1. HP-Bi₂O₃: r2SCAN+rVV10 heat of formation -1.3 eV per atom [experiment: Bi2O3 (P21/c): formation enthalpy = -577 kJ/mol, or -1.196 eV/atom (298 K)]
2. CsGaS3 (space group P21/c): r2SCAN, of the electrons alone, at long wavelengths double refraction 0.225, refractive index 1.923
3. tetragonal BeNi₄Co (space group P4/mmm): OFR2 (remark: the magnetic order is undecided) largest atom-resolved magnetic moment 1.83 μ_B, μ_0M 0.00 T, abs(P(E_F)) 0.00 %, lowest energy among non-FM spin configurations, referenced to FM -3 meV per magnetic atom
4. (310) tetragonal AlGa₄Ir surface (space group I4/mcm): r2SCAN surface energy 1.1 J/m2
5. hexagonal IrRu₅ (space group P-62m): r2SCAN+rVV10 spectral width of the hyperbolic region 0.00 eV, chroma √(a*² + b*²) 3, perceptual lightness L* 87, CIELAB a* -2, CIE 1976 colour parameter b* -2, minimum plasma frequency over polarization directions 7.39 eV
6. cubic Sc₃AsTe₃ (space group Pm-3m), temperature: 300: r2SCAN+rVV10 (remark: without scattering by electrons; metallic, and in good metals electrons carry most of the heat; the lattice part leaves out scattering by electrons, so may be too high) r2SCAN-BTE phonon thermal conductivity at 300 K, maximised over all directions 6.01 W m⁻¹ K⁻¹, isotope-pure κ_ph at T = 300 K, averaged over directions (BTE, r2SCAN) 6.13 W m⁻¹ K⁻¹, lattice thermal conductivity along the a axis at 300 K from the Boltzmann transport equation with r2SCAN 6.01 W m⁻¹ K⁻¹, lattice thermal conductivity along the b axis at 300 K (BTE, r2SCAN) 6.01 W m⁻¹ K⁻¹, r2SCAN BTE lattice thermal conductivity along c at 300 K 6.01 W m⁻¹ K⁻¹
7. cubic MoBa₃O₆ (space group Fm-3m), gap: G0W0, wavelength: 450, height: 90: r2SCAN with the gap of G0W0@r2SCAN, with independent particles largest principal refractive index at 450 nm 2.19
8. monoclinic SnCu₂Se₂S (space group Cc): r2SCAN modulus of rigidity 26 GPa, modulus of elasticity in tension 70 GPa
9. (101) tetragonal Al₂Zr₄S surface (space group I-42d): r2SCAN surface energy 1.6 J/m2
10. Li2MgGeO4 (space group Pmn21): r2SCANh (remark: without LO-TO splitting) highest Γ-point phonon frequency 787 1/cm
11. orthorhombic Ga₂InLa₂ (space group Cmmm): r2SCAN relative width of the superconducting gap distribution on the Fermi surface in r2SCAN, with any spin-orbit coupling correction 43 %, defect-free London length λ_L calculated with r2SCAN, including the spin-orbit correction if any 82 nm, clean-limit coherence length (r2SCAN, with any SOC correction) 332 nm, λ_ep⟨(ħω)²⟩ 70.5 meV², Allen-Dynes logarithmic average frequency ω_ln (r2SCAN, any SOC correction included) 9.3 meV
12. CdMnSnO4 (space group Imma): Boltzmann equation in r2SCAN+U coherence fraction κ_C/κ_L at 300 K (r2SCAN+U, BTE) 3.00 %, mean phonon Γ/ω at 300 K (r2SCAN+U BTE) 1.90 %